First-principles data

rhombohedral CaMg(11-20) surface (space group R-3m, no. 166), slab thickness = 7.4 Å; AM05; surface energy γ: 0.70 J/m^2